Cr$_2$TiTe$_2$Se$_2$ [Cm], (1,1) superlattice by PBEsol => energy of formation -0.5 eV per atom
Ti2CuAl2 [I4mm] by r²SCAN => energy of formation -0.4 eV per atom
Ta4MoWFe2 [P4/mmm], 1 + 1 superlattice by MACE-MPA-0 (machine-learned potential) => energy of formation -0.1 eV per atom
MoNi$_3$Cu$_2$Pd$_2$ [Pmm2], (1,1) superlattice by r2SCAN+rVV10 (remark: doubtful: it includes the strain energy of another functional's geometry) => energy of formation 0.1 eV per atom
PdTeS [P2$_1$2$_1$2$_1$] by LDA (remark: doubtful: it includes the strain energy of another functional's geometry) => energy of formation -0.3 eV per atom
TaNbSe$_2$S$_2$ [Cm], (1,1) superlattice by rVV10 => energy of formation -0.9 eV per atom
CoIr$_2$PdSi$_2$Ge$_2$ [P1], (2,2) superlattice by r²SCAN => energy of formation -0.5 eV per atom
MoRuSi [P$\bar{6}$m2] by LDA (remark: doubtful: it includes the strain energy of another functional's geometry) => energy of formation -0.4 eV per atom
K$_2$InGaS$_4$ [P1], (2,2) superlattice by r²SCAN => energy of formation -1.1 eV per atom
Sr$_2$Zn$_2$In$_4$SnPb [P4mm], (2,2) superlattice by r²SCAN => energy of formation -0.4 eV per atom
La$_4$Se$_3$S$_3$ [Pm], (1,1) superlattice by PBEsol => energy of formation -2.1 eV per atom
VMo$_2$ [P$\bar{3}$m1] by PBEsol => energy of formation -0.1 eV per atom
FeCo$_2$Ir$_2$ZnGa$_2$ [P4mm], (1,1) superlattice by vdW-DF2 (remark: doubtful: it includes the strain energy of another functional's geometry) => energy of formation 0.0 eV per atom
SrY$_2$Se$_4$ [P2/m] by HSE06 => energy of formation -2.2 eV per atom
ZrTiNb4Cd2 [P-4m2], 1 + 1 superlattice by r2SCAN-L (remark: doubtful: it includes the strain energy of another functional's geometry) => energy of formation 0.1 eV per atom
MoWO$_6$ [P3], (1,1) superlattice by HSE06 => energy of formation -1.9 eV per atom